Computed values

Crystal; Symmetry; Case; Functional; Remark; Result
CdO4Sc2; R3m, rhombohedral; -; DFT-HSE06; -; theoretical Eg 3.7 eV
In2Ni; Fm-3m, cubic; -; DFT-r2SCAN; doubtful; mean density of states in a window of roughly ±0.4 eV centred on EF 0.396 states/eV per atom
Al2BAs3; I-4m2; at 4 GPa; DFT-r2SCAN; -; "a-axis length 3.719 angstrom; lattice parameter c 16.41 angstrom; ρ_calc 4.238 g/cm^3; mean nearest-neighbour distance 2.273 angstrom; distance from arsenic to the closest atom in its first coordination shell 2.172 angstrom; longest As–neighbour distance in the first coordination sphere 2.390 angstrom"
Bi2S3SbSc6; C2/m, monoclinic; [010] axis strained by +1.6%, remaining dimensions unchanged; DFT-r2SCAN; without LO-TO splitting; ω_max(Γ) 291 cm⁻¹